Relaxed structures from a DFT study of AlH(CH3)2 adsorbed on Al/Sc-terminated Al3Sc(111) precovered with 3.0 (Cp) per nm²

They can include metastable forms and reference structures, such as a clean host or a free molecule. Learned potentials proposed many of the starting structures, and made any amorphous part.

A slab (Al85C32H37Sc28), relaxed in rev-vdW-DF2 with the first 56 atoms held:
182
Lattice="15.3199 0 0 -7.66 13.2674 0 0 0 27.5" pbc="T T F"
Sc 0 0 6
Al 7.66 0 6
Al 2.736 0.948 6
Al 10.396 0.948 6
Sc 5.471 1.895 6
Al 13.131 1.895 6
Al 0.547 2.843 6
Al 8.207 2.843 6
Al 3.283 3.791 6
Sc 10.943 3.791 6
Al -1.641 4.738 6
Al 6.019 4.738 6
Sc 1.094 5.686 6
Al 8.754 5.686 6
Al -3.83 6.634 6
Al 3.83 6.634 6
Al -1.094 7.581 6
Sc 6.566 7.581 6
Al 1.641 8.529 6
Al 9.301 8.529 6
Sc -3.283 9.477 6
Al 4.377 9.477 6
Al -0.547 10.424 6
Al 7.113 10.424 6
Al -5.471 11.372 6
Sc 2.189 11.372 6
Al -2.736 12.32 6
Al 4.924 12.32 6
Al 6.019 0.316 8.364
Al 13.678 0.316 8.364
Al 1.094 1.264 8.364
Sc 8.754 1.264 8.364
Al 3.83 2.211 8.364
Al 11.49 2.211 8.364
Sc -1.094 3.159 8.364
Al 6.566 3.159 8.364
Al 1.641 4.107 8.364
Al 9.301 4.107 8.364
Sc 4.377 5.054 8.364
Al 12.037 5.054 8.364
Al -0.547 6.002 8.364
Al 7.113 6.002 8.364
Al 2.189 6.95 8.364
Sc 9.848 6.95 8.364
Al -2.736 7.897 8.364
Al 4.924 7.897 8.364
Sc 0 8.845 8.364
Al 7.66 8.845 8.364
Al -4.924 9.793 8.364
Al 2.736 9.793 8.364
Al -2.189 10.74 8.364
Sc 5.471 10.74 8.364
Al 0.547 11.688 8.364
Al 8.207 11.688 8.364
Sc -4.377 12.636 8.364
Al 3.283 12.636 8.364
Sc 12.032 0.636 10.712
Sc 2.195 2.519 10.722
Sc 7.674 4.435 10.711
Sc -2.186 6.32 10.692
Sc 3.28 8.221 10.717
Sc 8.74 10.109 10.694
Sc -1.086 12.004 10.704
Al 1.627 12.996 10.75
Al 4.396 0.624 10.816
Al -0.548 1.573 10.808
Al 7.09 1.579 10.791
Al 9.858 2.539 10.823
Al 4.947 3.465 10.814
Al 12.573 3.486 10.805
Al 0.007 4.447 10.804
Al 2.732 5.382 10.811
Al 10.409 5.375 10.819
Al 5.49 6.329 10.814
Al 0.552 7.257 10.821
Al 8.204 7.291 10.807
Al -4.357 8.23 10.802
Al -1.658 9.171 10.831
Al 6.017 9.157 10.817
Al 1.057 10.078 10.761
Al -3.828 11.035 10.814
Al 3.871 11.056 10.751
Al 6.574 12.043 10.785
Al -6.03 12.932 10.821
Al 2.76 0.858 13.048
Al 8.174 2.767 13.038
Al 0.481 2.894 13.044
Al 7.055 10.525 13.018
Sc 2.186 11.383 13.044
Al 10.348 0.895 13.146
Al 13.14 1.973 13.058
Al 3.347 3.84 13.057
Al -1.635 4.707 13.099
Al 5.991 4.773 13.125
Al 8.776 5.789 13.055
Al 3.893 6.599 13.057
Al -3.854 6.675 13.096
Al -1.059 7.62 13.087
Al 9.415 8.531 13.084
Al 4.339 9.568 13.134
Al -5.407 11.35 13.142
Al -2.784 12.261 13.075
Al 1.613 8.608 13.161
Al -0.486 10.427 13.179
Al 4.882 12.289 13.162
Al 0.065 13.26 13.154
Sc -0.012 0.05 13.645
Sc 10.88 3.788 13.618
Sc 1.137 5.709 13.642
Sc 6.582 7.673 13.616
Sc 5.455 1.868 13.655
Sc -3.203 9.457 13.913
C 9.869 2.808 15.745
C 9.527 4.186 15.72
H 8.519 4.593 15.701
C 7.599 8.663 15.713
C 6.248 9.1 15.702
H 8.479 9.302 15.682
H 5.898 10.129 15.686
C 4.962 0.643 15.812
C 14.476 1.092 15.808
C 0.567 1.239 15.799
C 4.17 1.819 15.828
H 13.768 1.913 15.837
H 9.18 1.967 15.756
H 1.095 2.184 15.833
C 1.864 4.672 15.838
C 2.44 5.968 15.812
H -3.089 12.9 15.838
C 6.325 1.026 15.887
H 3.089 1.84 15.881
C 6.371 2.446 15.948
C 11.275 2.708 15.882
C 5.042 2.934 15.919
H 2.422 3.746 15.909
C 0.455 4.818 15.909
C 10.724 4.936 15.866
C 0.161 6.204 15.915
H 3.504 6.176 15.85
C 1.389 6.92 15.86
C 7.602 7.255 15.896
C 5.418 7.961 15.855
H -0.76 8.896 15.948
C 7.748 12.268 15.946
C 6.516 12.977 15.898
C -6.518 13.213 15.894
H 7.173 0.35 15.994
H 11.812 1.773 16.011
H -0.265 4.012 16.02
H 4.738 3.972 16.026
C 11.806 4.025 15.964
H 10.782 6.016 15.954
H -0.824 6.635 16.045
H 8.487 6.641 16.028
C 6.257 6.819 15.983
H 1.508 7.998 15.954
H 4.338 8 15.968
C -1.825 9.105 16.001
H -1.827 11.335 16.04
H 5.522 12.545 16.007
H -5.459 12.992 15.991
H 7.258 3.048 16.108
H -2.475 4.292 16.144
H -2.777 7.086 16.089
C -2.882 8.167 16.069
C -2.394 10.41 16.109
H 7.866 11.203 16.107
H 5.933 5.801 16.184
C -4.1 8.878 16.22
C -3.809 10.261 16.236
H 10.244 8.428 16.375
H -4.529 11.059 16.399
H -0.028 10.882 17.954
Al -1.48 10.499 18.548
H -2.573 12.876 18.475
H -1.072 7.945 18.881
H -2.791 8.34 19.124
H -3.732 11.669 19.09
C -2.672 11.971 19.095
C -1.763 8.697 19.293
H -2.436 12.271 20.131
H -1.611 8.715 20.386

A slab (Al85C32H37Sc28), relaxed in rev-vdW-DF2 with the first 56 atoms held:
182
Lattice="15.3199 0 0 -7.66 13.2674 0 0 0 27.5" pbc="T T F"
Sc 0 0 6
Al 7.66 0 6
Al 2.736 0.948 6
Al 10.396 0.948 6
Sc 5.471 1.895 6
Al 13.131 1.895 6
Al 0.547 2.843 6
Al 8.207 2.843 6
Al 3.283 3.791 6
Sc 10.943 3.791 6
Al -1.641 4.738 6
Al 6.019 4.738 6
Sc 1.094 5.686 6
Al 8.754 5.686 6
Al -3.83 6.634 6
Al 3.83 6.634 6
Al -1.094 7.581 6
Sc 6.566 7.581 6
Al 1.641 8.529 6
Al 9.301 8.529 6
Sc -3.283 9.477 6
Al 4.377 9.477 6
Al -0.547 10.424 6
Al 7.113 10.424 6
Al -5.471 11.372 6
Sc 2.189 11.372 6
Al -2.736 12.32 6
Al 4.924 12.32 6
Al 6.019 0.316 8.364
Al 13.678 0.316 8.364
Al 1.094 1.264 8.364
Sc 8.754 1.264 8.364
Al 3.83 2.211 8.364
Al 11.49 2.211 8.364
Sc -1.094 3.159 8.364
Al 6.566 3.159 8.364
Al 1.641 4.107 8.364
Al 9.301 4.107 8.364
Sc 4.377 5.054 8.364
Al 12.037 5.054 8.364
Al -0.547 6.002 8.364
Al 7.113 6.002 8.364
Al 2.189 6.95 8.364
Sc 9.848 6.95 8.364
Al -2.736 7.897 8.364
Al 4.924 7.897 8.364
Sc 0 8.845 8.364
Al 7.66 8.845 8.364
Al -4.924 9.793 8.364
Al 2.736 9.793 8.364
Al -2.189 10.74 8.364
Sc 5.471 10.74 8.364
Al 0.547 11.688 8.364
Al 8.207 11.688 8.364
Sc -4.377 12.636 8.364
Al 3.283 12.636 8.364
Sc 12.053 0.637 10.705
Al -0.55 1.617 10.739
Sc 2.188 2.535 10.714
Sc 7.661 4.413 10.707
Sc -2.191 6.321 10.702
Sc 3.275 8.218 10.695
Sc 8.751 10.115 10.732
Sc -1.096 12.007 10.695
Al 4.384 0.661 10.81
Al 7.106 1.577 10.812
Al 9.878 2.526 10.796
Al 4.929 3.47 10.805
Al 12.572 3.478 10.802
Al 0.019 4.438 10.802
Al 2.73 5.382 10.813
Al 10.401 5.359 10.816
Al 5.48 6.35 10.793
Al 0.544 7.258 10.809
Al 8.195 7.263 10.817
Al -4.364 8.226 10.81
Al -1.656 9.17 10.805
Al 6.02 9.153 10.828
Al 1.103 10.124 10.812
Al -3.827 11.056 10.829
Al 3.818 11.067 10.834
Al 6.526 11.97 10.765
Al 1.658 12.934 10.802
Al -5.968 12.957 10.757
Sc 0.002 0.013 13.041
Al 8.296 2.791 13.037
Al -1.605 4.686 13.029
Al 5.968 4.83 13.043
Al 9.336 8.462 13.046
Al 7.707 0.025 13.073
Al 10.351 0.899 13.078
Al 13.225 1.875 13.109
Al 0.503 2.796 13.142
Al 3.331 3.85 13.055
Al 8.803 5.698 13.102
Al 3.863 6.617 13.089
Al 11.446 6.652 13.097
Al -1.086 7.644 13.09
Al 1.577 8.535 13.058
Al 4.397 9.527 13.093
Al -0.545 10.381 13.059
Al -5.5 11.482 13.133
Al -2.782 12.401 13.067
Al 2.715 0.942 13.204
Al 7.073 10.516 13.157
Al 4.959 12.32 13.212
Sc 5.519 1.959 13.628
Sc 10.992 3.759 13.647
Sc 1.086 5.672 13.645
Sc 6.591 7.633 13.696
Sc -3.319 9.531 13.654
Sc 2.154 11.344 13.773
C 6.606 2.922 15.703
H 7.433 3.624 15.66
H 11.823 1.427 15.767
C 6.728 1.515 15.816
C 11.5 2.467 15.764
C 5.228 3.25 15.79
H -1.865 3.528 15.781
C 12.373 3.585 15.773
H 4.83 4.26 15.819
C 0.623 4.464 15.837
C -0.166 5.647 15.846
C 7.126 8.877 15.841
C -4.644 9.751 15.807
H 9.594 9.823 15.844
C -3.756 10.855 15.777
H -4.063 11.898 15.773
H 7.666 0.974 15.856
C 4.497 2.041 15.938
C 10.171 2.95 15.904
H 0.26 3.44 15.898
C 1.987 4.847 15.869
C 11.584 4.757 15.896
H -1.247 5.701 15.914
C 2.044 6.265 15.903
C 0.716 6.755 15.897
H 8.984 7.624 15.89
C 7.902 7.687 15.86
C 5.758 8.507 15.931
C -3.868 8.569 15.934
H 0.318 9.708 15.903
H 7.495 9.9 15.882
C 2.517 10.097 15.933
C -2.43 10.356 15.873
C 1.14 10.415 15.908
H -1.53 10.958 15.946
C 5.43 0.968 15.958
H 9.283 2.337 16.025
H 2.824 4.164 15.956
C 10.223 4.364 15.982
H 11.963 5.769 16
C 7.013 6.587 15.953
H 2.934 6.875 16.007
C 5.69 7.094 16.003
H 0.431 7.795 15.997
C -2.502 8.94 15.974
H 2.926 9.092 15.958
H 4.935 9.202 16.04
C 1.004 11.82 15.99
H 3.424 1.949 16.092
H 7.29 5.547 16.073
H -4.259 7.564 16.06
H -1.668 8.262 16.131
C 3.247 11.317 16.056
H 4.33 11.423 16.08
H 0.062 12.351 16.076
C 2.301 12.385 16.081
H -2.464 13.191 16.138
H 10.191 0.171 16.196
H 9.384 5.031 16.158
H 4.8 6.495 16.158
H 11.202 1.017 18.493
H 4.827 11.263 18.603
H 0.974 10.522 18.8
Al 3.286 11.694 18.774
H 9.51 0.598 18.863
H 2.259 9.312 19.041
C 10.56 0.337 19.074
C 1.95 10.342 19.28
H 10.737 0.577 20.138
H 1.779 10.385 20.37

A slab (Al84C30H30Sc28), relaxed in rev-vdW-DF2 with the first 56 atoms held:
172
Lattice="15.3199 0 0 -7.66 13.2674 0 0 0 27.5" pbc="T T F"
Sc 0 0 6
Al 7.66 0 6
Al 2.736 0.948 6
Al 10.396 0.948 6
Sc 5.471 1.895 6
Al 13.131 1.895 6
Al 0.547 2.843 6
Al 8.207 2.843 6
Al 3.283 3.791 6
Sc 10.943 3.791 6
Al -1.641 4.738 6
Al 6.019 4.738 6
Sc 1.094 5.686 6
Al 8.754 5.686 6
Al -3.83 6.634 6
Al 3.83 6.634 6
Al -1.094 7.581 6
Sc 6.566 7.581 6
Al 1.641 8.529 6
Al 9.301 8.529 6
Sc -3.283 9.477 6
Al 4.377 9.477 6
Al -0.547 10.424 6
Al 7.113 10.424 6
Al -5.471 11.372 6
Sc 2.189 11.372 6
Al -2.736 12.32 6
Al 4.924 12.32 6
Al 6.019 0.316 8.364
Al 13.678 0.316 8.364
Al 1.094 1.264 8.364
Sc 8.754 1.264 8.364
Al 3.83 2.211 8.364
Al 11.49 2.211 8.364
Sc -1.094 3.159 8.364
Al 6.566 3.159 8.364
Al 1.641 4.107 8.364
Al 9.301 4.107 8.364
Sc 4.377 5.054 8.364
Al 12.037 5.054 8.364
Al -0.547 6.002 8.364
Al 7.113 6.002 8.364
Al 2.189 6.95 8.364
Sc 9.848 6.95 8.364
Al -2.736 7.897 8.364
Al 4.924 7.897 8.364
Sc 0 8.845 8.364
Al 7.66 8.845 8.364
Al -4.924 9.793 8.364
Al 2.736 9.793 8.364
Al -2.189 10.74 8.364
Sc 5.471 10.74 8.364
Al 0.547 11.688 8.364
Al 8.207 11.688 8.364
Sc -4.377 12.636 8.364
Al 3.283 12.636 8.364
Sc 12.02 0.642 10.687
Sc 2.207 2.539 10.688
Sc 7.659 4.417 10.697
Sc -2.171 6.298 10.731
Sc 3.296 8.241 10.72
Al -1.611 9.148 10.745
Sc 8.765 10.089 10.698
Sc -1.122 11.998 10.721
Al -0.519 1.552 10.783
Al 7.085 1.573 10.794
Al 9.857 2.541 10.804
Al 4.933 3.459 10.797
Al 12.586 3.451 10.821
Al 0.027 4.404 10.831
Al 2.722 5.396 10.789
Al 10.421 5.35 10.807
Al 5.487 6.347 10.797
Al 0.55 7.245 10.79
Al 8.208 7.261 10.818
Al -4.386 8.169 10.754
Al 6.048 9.179 10.83
Al 1.097 10.125 10.808
Al -3.874 11.114 10.783
Al 3.837 11.087 10.836
Al 6.576 12.033 10.816
Al -6.051 12.947 10.829
Al 1.629 12.919 10.779
Al 4.353 0.634 10.862
Al 10.312 0.894 13.004
Al 3.3 3.875 13.006
Al 5.971 4.785 13.036
Al 1.561 8.526 13.024
Sc -3.295 9.479 13.048
Al 7.662 0.059 13.059
Al 2.609 0.87 13.141
Al 13.291 1.786 13.09
Al 0.531 2.705 13.147
Al 8.214 2.786 13.05
Al -1.605 4.62 13.051
Al 8.838 5.687 13.067
Al 3.869 6.61 13.084
Al -1.123 7.66 13.137
Al 9.406 8.501 13.092
Al 4.458 9.56 13.086
Al -0.627 10.367 13.118
Al 7.127 10.581 13.104
Al -3.832 6.659 13.202
Al -2.82 12.28 13.196
Al 5.014 12.346 13.175
Al -5.495 11.376 13.274
Sc 5.44 1.926 13.605
Sc 10.97 3.711 13.587
Sc 1.067 5.695 13.604
Sc 6.622 7.606 13.592
Sc 2.145 11.34 13.608
Sc 7.671 13.235 14.374
H 11.486 1.203 15.582
C 11.268 2.266 15.642
C 4.144 2.229 15.744
H 3.067 2.375 15.743
C 5.12 3.26 15.743
C 12.233 3.302 15.744
H 4.93 4.328 15.741
C 7.973 7.344 15.737
C 7.482 8.676 15.715
H 8.094 9.575 15.712
C 1.326 10.203 15.738
H 9.047 2.308 15.813
C 6.397 2.659 15.849
C 9.982 2.855 15.77
H 13.307 3.139 15.772
C 1.049 4.524 15.838
C -0.138 5.306 15.799
C 0.235 6.673 15.804
C 1.655 6.74 15.841
H 9.025 7.069 15.752
C 6.068 8.62 15.835
H 0.73 9.298 15.752
C 2.738 10.29 15.838
C 0.802 11.521 15.755
H -0.258 11.767 15.779
C 4.824 0.985 15.871
C 6.216 1.253 15.931
H 1.104 3.442 15.903
C 10.15 4.252 15.93
C 11.543 4.533 15.911
H -1.154 4.939 15.873
C 2.151 5.412 15.874
C 6.863 6.467 15.853
C 5.684 7.259 15.92
H -0.456 7.51 15.878
H 2.254 7.639 15.94
H 3.418 9.448 15.927
H 5.411 9.479 15.923
C 3.088 11.664 15.932
C 1.892 12.423 15.885
H 4.358 0.007 15.972
H 9.474 0.23 16.011
H 7.333 3.198 15.95
H 3.189 5.125 15.991
H 6.916 5.389 15.967
H 7 0.521 16.097
H 9.358 4.971 16.117
H 11.992 5.51 16.076
H 4.674 6.891 16.083
H 4.093 12.052 16.077
H 6.471 11.184 16.497
H -6.149 11.378 16.477
C 7.047 12.104 16.506
C -6.857 12.204 16.5
C 14.176 0.148 16.585
C 1.145 0.31 16.574
H 2.152 0.707 16.638
C -0.06 1.059 16.626
H 13.127 0.417 16.664
H -0.147 2.134 16.75
